Q: What does HSE06+D3(BJ) give for a freestanding sheet of BiSbSeTe2 (space group Cm, no. 8) (1 layer) (remark: doubtful: it includes the strain energy of another functional's geometry)?
A: The E_f is -0.13 eV per atom.

Task: estimate the DFT-LDA result for Zn substituting for Cu in Ti4Cu2O (space group Fd-3m) (1 in 8).
Answer: density of states within about 0.4 eV of the Fermi energy 0.940 states/eV per atom, net magnetic moment of the simulation cell (spin only) 0.000 Bohr magnetons and largest local spin magnetic moment μ_spin 0.000 Bohr magnetons